Simulation summary

At the transition-state theory on RPBE//r2SCAN+rVV10 level, the etch step (*O)3SiCl + H2O(g) → (*O)2SiCl(OH) + *OH (H2O breaking the Si-O back bond) on low-cristobalite SiO$_{2}$(101) surface with 4.9 Cl per 100 Å² (1.63 nm² cell) (remark: r2SCAN+rVV10 missed its lab check on barriers) shows a log10 of the reaction rate per free site in s⁻¹ from the gas phase at 1 Torr and 25 °C of -25.1, a log10 of the reaction rate per free site in s⁻¹ from the gas phase at 1 Torr and 250 °C of -13.4 and a log10 of the reaction rate per free site in s⁻¹ from the gas phase at 1 Torr and 600 °C of -7.1.
At the PW6B95-D3(BJ)//ωB97X-D3(BJ) level, the gas-phase protolysis SiHCl(NH2)2 + NH3 → SiH(NH2)3 + HCl shows an enthalpy change of the reaction at 298 K of 46.1 kJ/mol.
At the r2SCAN with HSE06 band edges + a hydrogenic model with r2SCAN's band mass level, Be$_{\mathrm{Al}}$ in cubic ordered Ga$_{0.25}$Al$_{0.75}$P [No. 215] (an ordered alloy) (remark: this method missed its lab check) shows an E(0/-) - E$_{VBM}$ of 0.12 eV and an E$_{CBM}$ - E(0/-) of 2.19 eV.
According to LAK on r2SCAN geometries, an In atom (neighbours O at 2.07, 2.17, 2.27, 2.32 and 2.46 Å; H at 1.75 Å; nearest metal Ga at 2.98 Å; 1.75 Å from the defect) at interstitial H (charge -1; as H on metal; nearest metals In at 1.7 Å, Ga at 2.6 Å, In at 2.7 Å, Ga at 2.8 Å and Zn at 2.8 Å) in amorphous InGaZnO_x (In/Ga/Zn molar ratio 1/4/1) (remark: such values missed their lab check, which had only other elements; a learned potential made the glass; usually not the lowest form at this charge) has a ¹¹⁵In quadrupole coupling C_Q (eQV_zz/h) of -280 MHz and a quadrupolar asymmetry parameter η$_{Q}$ of 0.86.
At the r2SCAN+rVV10 level, the rearranged fluorinated (0001) surface of hexagonal La$_{2}$O$_{3}$, with F, after uptake of 0.8 HF per nm² (1.20 nm² cell) (remark: a rebuilt layer, which a real surface needn't reach; from a provisional projection) shows a bond-averaged H-O ICOHP for added H atoms with O coordination number 1 of -9.42 eV and a ⟨ICOBI⟩(H–O), added H, CN_O = 1 of 0.84.
According to RPBE, a single Rh adatom at a close-packed step of Au(100) (remark: the same calculation in r2SCAN+rVV10 missed its lab check on metal adatoms; the adatom is metastable, as it's lower once it enters or rearranges the surface; functionals disagree on its spin) has an adatom adsorption energy at the lower step edge, referenced to the isolated atom (negative if bound) of -3.391 eV.
According to r2SCAN, an O atom (of a hydroxyl; neighbours In at 2.14 Å (which has 4 O), In at 2.20 Å (5 O), In at 2.58 Å (6 O); H at 1.002 Å; 1.0 Å from the defect) at an O vacancy holding two H (charge +2; as one H on metal and a hydroxyl; the missing O was bonded to 3 In; nearest metals In at 1.9 Å, In at 2.2 Å, In at 2.7 Å, In at 3.1 Å and In at 3.3 Å) in amorphous In-Zn oxide (In:Zn = 5:1) (remark: not checked against measurements; a learned potential made the glass; without the cell's charged background, about 0.2 eV higher per unit of positive charge; with the core hole its sign may differ) has an initial-state oxygen 1s core-electron binding energy minus its mean value in the film without defects of 0.80 eV and an initial-state ΔBE(O 1s) vs. the same atom without the defect of 0.59 eV.
At the r2SCAN+rVV10 level, the band of the in-plane vibration of H bonded to three Ru (the lower in wavenumber of 2 such; 3 modes per cell) at the reacting site after the step SiH3* → SiH2* + H* (earlier: SiH4 dissociates at its bond to H) on bare Ru(0001) (1.0 nm² cell) (remark: not checked against measurements; other bonds also changed, which the equation doesn't show; the product may have lower forms) shows an IR intensity per cell with the field normal to the surface of 0.0 km/mol.